According to DFT-r2SCAN, an In atom (bonded to 6 O; 3.66 Å from the defect) at an O vacancy holding one H (charge +1; as H on metal; the missing O was bonded to 2 Ga and 1 Zn; nearest metals Zn at 2.2 Å, Ga at 2.2 Å, Ga at 2.4 Å, Zn at 2.8 Å and Ga at 3.2 Å) in amorphous InGaZnO4 (remark: such values missed their lab check, which had only other elements; a learned potential made the glass) has a quadrupole coupling C_Q of ¹¹⁵In of 198 MHz and a field-gradient asymmetry η of 0.58.